At the DFT (r2SCAN) level, a sheet of ZrMo2O8 (+2% biaxial strain in its plane) shows an average in-plane stress σ_2D (+ tensile, − compressive) of 1.664 N/m.
At the LAK level, a two-dimensional crystal of GeSSe (in-plane strain: -1.5%, biaxial) shows an average in-plane stress σ_2D (+ tensile, − compressive) of -1.846 N/m.